Computed values

NiGa2Sb3 (space group Imm2) by r2SCAN+rVV10 → magnetization M 0.0 Bohr magnetons per atom
Co6RhPt (space group Fm-3m), (110) surface by DFT (r2SCAN) → surface energy σ 2.5 J/m²
NiMo2N3 (space group P63/mmc) by DFT (r2SCAN) → formation energy from the elements -0.4 eV/atom
orthorhombic Co6Mn3Ge2P (space group Cmcm, orthorhombic) by DFT (r2SCAN) → formation energy from the elements -0.3 eV/atom
tetragonal MoScO4F (space group P4/nmm, tetragonal), (001) surface plane by DFT (r2SCAN) → surface energy σ 0.4 J/m²
GaTi2SiN5 (space group C2/m) by DFT (r2SCAN) → calculated band-gap energy 0.9 eV
orthorhombic Bi2PdMn2 (space group Imm2, orthorhombic) by r2SCAN+rVV10 → magnetization M 1.7 Bohr magnetons per atom
TiSbCO5 (space group P21/c) by r2SCAN+U+rVV10 → mass density 4.32 g/cc, ΔE vs. competing phases 126 meV per atom